Computed values

Within r²SCAN+U, ilmenite-type manganese metastannate is found to have an electron effective mass of 0.30 m_e. RbPb2Nb3O10 (Pc) was studied in r²SCAN, where its electron effective mass equals 0.64 m_e. Within r²SCAN+rVV10, Sr4SnS5 (I4/m) is found to have an electron effective mass of 0.26 m_e. Within r²SCAN, α-silver gallium oxide is found to have an electron effective mass of 0.36 m_e.